Calculated properties

wurtzite aluminum nitride in P6_3mc, Zr-on-Al substitution next to a S-on-N substitution, charge +1, spin 1/2, about Cs symmetry, nucleus: Zr with 4 N at 2.04 to 2.42 Å and 1 S at 2.44 Å, part of the defect and with the most spin
functional: r²SCAN on HSE06 geometries
remark: hardly checked against measurements for such a metal; much of the isotropic part may be the PAW potential's error; the isotropic part is numerically unsure by about 3 MHz; the orbital term is left out, and may be large; the isotropic part lacks core polarization; in a test radical the isotropic part was over 25% off the all-electron value
isotropic ⁹¹Zr hyperfine coupling a: 67.5 MHz

monoclinic zirconia, La-on-Zr substitution next to a C-on-O substitution, charge 0, spin 1/2, on the O site with 4 Zr at a mean 2.21 Å, about C1 symmetry, nucleus: Zr with 6 O at 2.02 to 2.39 Å and 1 C at 2.15 Å, 2.15 Å from the atom with the most spin
functional: r²SCAN on HSE06 geometries
remark: the isotropic part is numerically unsure by about 3 MHz; the isotropic part lacks core polarization; in a test radical the isotropic part was over 25% off the all-electron value
isotropic ⁹¹Zr hyperfine coupling a: 10.9 MHz

HfZrO4 in Pc, F on O's site next to W on Hf's site, polar orthorhombic phase, Hf and Zr in alternate (001) planes, charge 0, spin 3/2, on the O site with 2 Hf and 1 Zr at a mean 2.11 Å, about C1 symmetry, nucleus: Zr with 7 O at 2.04 to 2.29 Å, 3.42 Å from the atom with the most spin
functional: r²SCAN on HSE06 geometries
remark: hardly checked against measurements for such a metal; the isotropic part is numerically unsure by about 3 MHz; the isotropic part lacks core polarization; in a test radical the isotropic part was over 25% off the all-electron value
isotropic ⁹¹Zr hyperfine coupling a: -4.37 MHz

HfO2 in Pca21, La on Hf's site next to Zr on Hf's site, charge 0, spin 1/2, about C1 symmetry, nucleus: Zr with 7 O at 1.98 to 2.31 Å, part of the defect, 3.69 Å from the atom with the most spin
functional: PBEsol on HSE06 geometries
remark: a lower, rearranged state exists; the isotropic part is numerically unsure by about 3 MHz; the electron may be partly the host's own; the isotropic part lacks core polarization
isotropic ⁹¹Zr hyperfine coupling a: 0.10 MHz

zircon-type ZrSiO4, Y-on-Zr substitution next to an Y-on-Zr substitution, charge -1, spin 1/2, about Cs symmetry, nucleus: Zr with 8 O at 2.12 to 2.30 Å, 4.1 Å from the atom with the most spin
functional: PBEsol on HSE06 geometries
remark: the isotropic part is numerically unsure by about 3 MHz; the isotropic part lacks core polarization
isotropic ⁹¹Zr hyperfine coupling a: 1.33 MHz